First-principles data

[SevenNet-0 (machine-learned potential)] FeCoNi6 (Cmcm): transverse speed of sound in a polycrystal = 2.705 km/s, elastic Debye temperature = 408.1 K
[HSE06] CaPdPtAu4 (I-4m2): transverse speed of sound in a polycrystal = 1.482 km/s, elastic Debye temperature = 187.9 K
[BEEF-vdW] B2NP (P-4m2): transverse speed of sound in a polycrystal = 8.091 km/s, elastic Debye temperature = 1286 K
[PBEsol] CoPt2Pd2 (I4/mmm): transverse speed of sound in a polycrystal = 2.437 km/s, elastic Debye temperature = 337.3 K
[SevenNet-0 (machine-learned potential)] Cs2Rb2Na8As3P (Fmm2) (remark: doubtful: it relaxed to a cell whose proportions differ from the given one's by over 8%): transverse speed of sound in a polycrystal = 1.726 km/s, elastic Debye temperature = 175.5 K
[PET-OMat-S (machine-learned potential)] Be2Zn2Te3S (Cm): transverse speed of sound in a polycrystal = 2.366 km/s, elastic Debye temperature = 272.8 K
[MACE-MPA-0 (machine-learned potential)] Y8Cu5AuZn2 (I4/mmm): transverse speed of sound in a polycrystal = 2.321 km/s, elastic Debye temperature = 274.8 K
[PBEsol] Al5PAsSb3 (R3m): transverse speed of sound in a polycrystal = 2.909 km/s, elastic Debye temperature = 325.3 K
[PET-MAD-S 1.6 (machine-learned potential)] Cd3Zn2Te4Se (Cm): transverse speed of sound in a polycrystal = 1.738 km/s, elastic Debye temperature = 184.5 K
[PBEsol] Ca2AuGa (Amm2): transverse speed of sound in a polycrystal = 1.704 km/s, elastic Debye temperature = 194.6 K
[PET-OMat-S (machine-learned potential)] Sr2Pd3ZnAl2Ga2 (I212121): transverse speed of sound in a polycrystal = 1.663 km/s, elastic Debye temperature = 204.1 K
[PET-OMAD-S (machine-learned potential)] Ti2OsRu3Si2 (Pn-3m): transverse speed of sound in a polycrystal = 3.658 km/s, elastic Debye temperature = 513.4 K
[PET-OMAD-S (machine-learned potential)] Zn3Hg5Se4Te4 (P1): transverse speed of sound in a polycrystal = 1.497 km/s, elastic Debye temperature = 163.0 K
[r2SCAN] NbV2Ru6Zn3 (Immm): transverse speed of sound in a polycrystal = 3.000 km/s, elastic Debye temperature = 419.1 K
[PBEsol] SrFeOsO6 (P312) (remark: doubtful): transverse speed of sound in a polycrystal = 2.674 km/s, elastic Debye temperature = 379.2 K, highest zone-centre vibration of the computed cell = 688.0 cm⁻¹
[SevenNet-0 (machine-learned potential)] Cu2CoIrS4 (Pm): transverse speed of sound in a polycrystal = 1.798 km/s, elastic Debye temperature = 233.2 K